DFT results

At the DFT (PBE) level, a (100) slab of rutile titania (space group P4_2/mnm) (4.6 Å film) shows a computed smallest direct gap of 3.202 eV. Experimentally, bulk TiO2 (rutile, P42/mnm) has a smallest direct gap of 3.2 eV. At the DFT (PBEsol) level, In3Ga2Al2As7 (space group R3m) shows a lattice constant a of 4.137 Å and a lattice constant c of 71.04 Å.